Simulation summary

| Compound | Space group | System | Theory | Remark | Result |
|---|---|---|---|---|---|
| bare Co(0001) | - | O atom (bonded to Mo, and to 3 Co of the surface) of intact adsorbed MoO2Cl2, coverage 1.19 per nm² | RPBE ΔSCF on r2SCAN+rVV10 geometries | not checked against measurements; partly dissociated, with a bond stretched by over 18%; at best metastable, as a reacted form is lower | O 1s XPS chemical shift referenced to O bonded to Mo in the free MoO2Cl2 molecule after addition of the adsorbate-free surface's work function -2.93 eV |
| 4-layer stack of H-MoTe2 in AbA CaC AbA BcB stacking | - | sites lettered from the bottom, anions in capitals | HSE06 on r2SCAN+rVV10 geometries | not checked against measurements | energy of the valence band top at K measured from the vacuum level above -5.209 eV; layer-resolved VBM weight (layer 1, numbered bottom to top) 0.00 %; layer-resolved VBM weight (layer 2, numbered bottom to top) 0.00 %; layer-resolved VBM weight (layer 3, numbered bottom to top) 1 %; layer-resolved VBM weight (layer 4, numbered bottom to top) 99 %; CB edge position (0.60 of the way from the zone centre to K) vs. top vacuum level -3.854 eV |
| amorphous Ta2O5 with a surface OH density of 4.7 nm⁻² | - | Al atom (in C2H6Al; bonded to 2 C, and to 2 O of the surface) of the adsorbed product of the step O-H* + AlMe3 → O-AlMe2* + CH4, coverage 0.79 per nm² | PBEsol ΔSCF on r2SCAN+rVV10 geometries | not checked against measurements; one small patch, and a learned potential made the glass; the surface is metastable, as it has a lower form; the product may have lower forms | EB(Al 2p3/2) − EB(Al 2p3/2, Al bonded to 3 C in gaseous AlMe3) -2.24 eV |
| the reaction HCOOH* → HCOO* + H* on Mo(321) | - | - | harmonic transition-state theory on RPBE//rev-vdW-DF2 | - | log10 of the rate constant of the forward reaction in s⁻¹ at 200 °C 3.2; log10 of the rate constant of the forward reaction in s⁻¹ at 300 °C 4.9; log10 of the rate constant of the forward reaction in s⁻¹ at 400 °C 6.0; log10 kb (s⁻¹ per site, unit coverages) at 300 °C -9.2; common logarithm of the reaction probability per molecule striking the surface from the gas at 300 °C -3.3 |
| indium metal (In) | I4/mmm, #139 | body-centred tetragonal structure, in tension along [001], other stresses relaxed | r2SCAN | in r2SCAN the structure is unstable, or nearly so, even before it's strained | interatomic distance for the most elongated In–In neighbor pair under 27.5% tensile strain 3.862 angstrom; interatomic distance for the most elongated In–In neighbor pair under 30% tensile strain 3.913 angstrom; interatomic distance for the most elongated In–In neighbor pair under 32.5% tensile strain 3.964 angstrom; interatomic distance for the most elongated In–In neighbor pair under 35% tensile strain 4.016 angstrom; interatomic distance for the most elongated In–In neighbor pair under 37.5% tensile strain 4.068 angstrom; interatomic distance for the most elongated In–In neighbor pair under 40% tensile strain 4.120 angstrom |
| an isolated pair of neutral H and Rb atoms | - | lowest electronic state found, relative to the separate atoms | scalar-relativistic r2SCAN | not checked against measurements | two-body interaction energy at 0.6 Å separation 62.97 eV; two-body interaction energy at 0.7 Å separation 39.49 eV; two-body interaction energy at 0.8 Å separation 25.48 eV; two-body interaction energy at 0.9 Å separation 17.09 eV; two-body interaction energy at 1 Å separation 11.92 eV; two-body interaction energy at 1.1 Å separation 8.239 eV |
| gas-phase reaction Rh(hfac)3 → Rh(hfac)2 + hfac | - | hfac: hexafluoroacetylacetonato | PBE0-D3(BJ) | not checked against measurements | bond dissociation enthalpy at 298 K 295.8 kJ mol⁻¹; ΔS of reaction at T = 298 K and p = 1 bar 248 J/(mol K) |
| H2O impurity (one molecule, intact or as two OH) in amorphous InGaZnO4 from a 270 K/ps quench | - | at a site beside a void where it rests at charge 0 as two hydroxyls, with O bonded to Ga at 2.04 Å, In at 2.15 Å, In at 2.27 Å, and O bonded to Zn at 2.00 Å, In at 2.22 Å, In at 2.35 Å, Fermi level at the conduction band minimum, against water vapour | DD-PBE0 | a learned potential made the glass; not checked against measurements, and a related check on crystals missed; without dispersion; one site in one model | defect formation energy E^f[X^q] for q = 0 -1.35 eV |
| low-cristobalite SiO2(101) (single-silanol coverage: 4.9 nm⁻²) | - | gain peak (mostly the symmetric C-H stretch of CH3 bonded to In) in the infrared difference spectrum (after less before, reacting groups only, field normal to the surface, 20 cm-1 line width) of the step O-H* + InMe3 → O-InMe2* + CH4, 1.6 nm² cell | r2SCAN+rVV10 | such values missed their lab check in r2SCAN+rVV10; the product may have lower forms | harmonic wavenumber 3032 1/cm |
| dissociative electron ionisation of an isolated SiFBrI molecule giving neutral SiFBr, I⁺ and 2 outgoing electrons | - | - | ωB97M-V//ωB97X-D3(BJ) | not checked against measurements | minimum energy thermochemically required for the reaction at 0 K 11.42 eV |
| an isolated pair of neutral Ca and V atoms | - | lowest electronic state found, relative to the separate atoms | scalar-relativistic CCSD(T) | not checked against measurements | two-body interaction energy at 0.7 Å separation 309.0 eV; two-body interaction energy at 0.8 Å separation 181.8 eV; two-body interaction energy at 0.9 Å separation 115.5 eV; two-body interaction energy at 1 Å separation 76.06 eV; two-body interaction energy at 1.1 Å separation 49.96 eV; two-body interaction energy at 1.3 Å separation 22.25 eV |
| the reaction CHCCHCCH* → CHCCH* + CHC* on Al-terminated RuAl(100) | - | - | RPBE//rev-vdW-DF2 | not checked against measurements | reaction energy at infinite separation of the adsorbed species 0.74 eV |
| Au2InGa2 | P63/mmc | (11-20) top surface, current along [1-100], single crystal with fully diffuse surfaces | r2SCAN + a Boltzmann size-effect model | not checked against measurements; its bulk resistivity comes from a calculation that missed its lab check | square-wire resistivity at 295 K and 5 nm linewidth 29.1 uOhm cm; square-wire resistivity at 295 K and 10 nm linewidth 19.2 uOhm cm; square-wire resistivity at 295 K and 20 nm linewidth 14.2 uOhm cm |
| Ti2AlC | P63/mmc | Si on Al's site | r2SCAN | - | partial charge on silicon from Bader analysis -1.48 e; local magnetic moment on Si 0.0 μB; Ω_rel -4.1 Å³; d_min(Si-Ti) 2.85 angstrom; d_min(Si-Al) 3.09 angstrom |
| 3C-SiC | F-43m | interstitial P, charge +5, no free-carrier scattering, 1e20 defects/cm³ | r2SCAN + T-matrix and Boltzmann transport | this method missed its lab check on dopants that give free carriers; the defect's scattering is probably a little low; may not be converged in the phonon mesh | 200 K lattice thermal conductivity 408 W/m·K; 400 K lattice thermal conductivity 196 W/m·K; 600 K lattice thermal conductivity 134 W/m·K |
| gas-phase dissociative electron attachment e⁻ + HfEt(NMe2)2 → Hf(NMe2)2⁻ + C2H5 | - | - | ωB97M-V//ωB97X-D3(BJ) | not checked against measurements | minimum energy thermochemically required for the reaction at 0 K 2.74 eV |
| gaseous Zr(NH2)2 | - | name: diamidozirconium | ωB97M-V//ωB97X-D3(BJ) | a ground state's spin is unsure; spin-contaminated | E(anion//anion) − E(anion//neutral) -0.09 eV |
| nitrogen vacancy in an O-rich TaN(001)/a-HfO2/TaN(001) stack (4.8 additional O per nm²) | - | 4.4 Å inside the electrode from interface 1, at a site bonded to 6 Ta, 8.0×10¹³ per cm² | LAK | one site in one model; not checked against measurements | E_f(EF,electrode) relative to molecular N2 0.23 eV |
| interstitial carbon at the coincidence boundary between the (110) face of tetragonal MoSi2 and the Ti-terminated TiN(111) surface | - | one solute atom per 0.71 nm², matched at 4:9 surface cells, rotated by 0.1°, TiN strained by 0.9% and 0.6% | PBEsol | the same calculation in r2SCAN missed its lab check; an idealized interface, with no sites tried inside the TiN; the conductor would break within itself first | Rice-Wang change in cleavage work per impurity atom (negative when embrittling), impurity left on the TiN side of the cleaved interface -0.61 eV |
| gaseous As(OMe) | - | name: methoxoarsenic | PBE0-D3(BJ)//ωB97X-D3(BJ) | not checked against measurements | IP_vert 8.30 eV; adiabatic ionisation energy 8.07 eV; EA_vert 0.72 eV; AEA 0.84 eV; vertical detachment energy (VDE) of the anion 0.90 eV |
| bare (111)-oriented rhodium surface | - | surface Rh atom (bonded to 9 Rh, and to 2 C of the adsorbate; 0.1 Å above the adsorbate-free surface's top heavy atom) beside intact adsorbed C2H2, coverage 1.01 per nm² | r2SCAN ΔSCF on r2SCAN+rVV10 geometries | - | binding energy of the Rh 3d5/2 photoemission line (zero at the Fermi level, calibrated using one measured line) 307.21 eV; XPS chemical shift of Rh 3d5/2 from the substrate component -0.01 eV; initial-state Rh 3d5/2 chemical shift referenced to the substrate signal -0.20 eV; final-state (screening) contribution to the Rh 3d5/2 binding energy shift from the substrate line 0.19 eV |
| ionizing electron–NbF5(NH3) collision producing NbF5 + NH3⁺ + 2e in the gas phase | - | - | B2GP-PLYP-D3(BJ)//ωB97X-D3(BJ) | not checked against measurements | minimum energy thermochemically required for the reaction at 0 K 11.27 eV |
| intermediate of the gas-phase ligand exchange Ti(N(CH3)2)4 + AlH(CH3)2 → TiH(N(CH3)2)3 + Al(N(CH3)2)(CH3)2 | - | singlet, with both the old and the new bonds | ωB97X-D3(BJ) | - | relative entropy at 298 K and 1 bar (vs. separated reactants) -212.3 J/(mol K); length of the additional Ti-Al bond between the two reactants 2.89 angstrom; Ti-Al MBO (additional reactant–reactant bond) 0.15; net Hirshfeld charge on the first reactant moiety 0.16 e |
| diamond cubic elemental silicon | - | substitutional S impurity neighboring a substitutional Au impurity, charge -1, atom: Si with 3 Si at 2.32 to 2.34 Å and 1 Au at 2.34 Å, 2.3 Å from the defect | PBEsol ΔSCF on r2SCAN geometries | such values missed their lab check; one k-point can split like atoms by about 0.3 eV; the frozen core may make Si's shifts 10 to 20% too large | Si 2p core-electron binding energy shift (ΔCEBE) relative to the pristine lattice -0.94 eV |
| Cu (111), bare | - | reaction Ru(EtCp)(dmpd) → C14H19Ru* + H* (by C-H scission; Ru(EtCp)(dmpd) = (2,4-dimethylpentadienyl)(ethylcyclopentadienyl)ruthenium), 0.88 nm² cell | rev-vdW-DF2//r2SCAN+rVV10 | not checked against measurements | reaction energy from the separated reactants to the adsorbed products -0.49 eV |
| HBr-adsorbed Ge(100) (θ = 3.1 HBr/nm², clean starting surface: p(2×2), buckled dimers) | - | 1.28 nm² cell | HSE06//r2SCAN+rVV10 | r2SCAN+rVV10 missed its lab check on level shifts | vacuum potential energy step change from the unmodified surface, relative to the deep-slab potential 0.83 eV |
| reaction Ru(chd)(CO)3* → Ru(CO)3* + chd* on Ru(0001) precovered with 5.0 O per nm² | - | 1.59 nm² cell, chd: 1,3-cyclohexadiene | r2SCAN+rVV10//rev-vdW-DF2 | the same calculation in rev-vdW-DF2 missed its lab check on clean surfaces' barriers; the path may rise further; only an estimate, as no saddle converged | ETS − EIS, with the adsorbed reactant as initial state 3.25 eV |
| gas-phase reaction Ga(iPrCp)3 → Ga(iPrCp)2 + iPrCp | - | - | a collision-limit estimate on ωB97M-V//PBE0-D3(BJ) | not checked against measurements; a species has a lower, rearranged form | upper bound on log10(k∞/s⁻¹) at 200 °C -6.0; upper bound on log10(k∞/s⁻¹) at 300 °C -1.0; upper bound on log10(k∞/s⁻¹) at 400 °C 2.5 |
| surface reaction CH3NHCHCH2_ads → CH3NHCHCH_ads + H_ads on CoSi(100), Co/Si termination | - | - | r2SCAN+rVV10//rev-vdW-DF2 | not checked against measurements; the slab's lower magnetic state isn't used | reaction energy at infinite separation of the adsorbed species 0.57 eV |
| superlattice built from repeated rutile TiO2/ZrO2 (110) bilayers | - | 2 and 2 cation planes in turn, stress-free, space group P-1, the ideal rutile cell's axes a ≤ b | LDA | the same calculation in r2SCAN+rVV10 missed its lab check; undoped rutile TiO2 comes out much too soft | frequency of the soft mode polarized along a 171 1/cm; polar soft-mode frequency ωSM along b 155 1/cm; soft phonon frequency for polarization along c 85 1/cm; fractional soft-mode contribution to ε_ion along a 0.46; fraction of the b-axis ionic permittivity due to the soft mode 0.10; soft-mode fraction of the ionic dielectric constant along c 0.27 |
| gas-phase reaction between IrF6 and SiCl2 yielding the insertion product Ir(SiCl2F)F5 | - | - | ωB97X-D3(BJ) | a species has a lower, rearranged form | net atomic charge of Ir in the product from Hirshfeld population analysis 0.66 e; net atomic charge of Si in the product from Hirshfeld population analysis 0.39 e |
| gaseous FeCl(CO)2 | - | name: dicarbonylchloroiron | ωB97M-V//ωB97X-D3(BJ) | not checked against measurements; a ground state's spin is unsure | IP_vert 8.21 eV; adiabatic ionisation energy 7.70 eV |